## Pt2Ni8Ga in C2/m, monoclinic
HSE06 results
remark: doubtful: it includes the strain energy of another functional's geometry
formation energy: -0.23 eV per atom